DFT results

According to TASK, an O vacancy with added F near the interface of amorphous La2O3 on amorphous SiO2 (0.3 Å into the amorphous SiO2 from interface 1) (remark: one site in one model; includes a wider rearrangement of the stack; its depth differs with its charge; the same calculation in HSE06 missed its lab check) has a transition level above valence band of amorphous La2O3 (+1/-1) of 3.36 eV.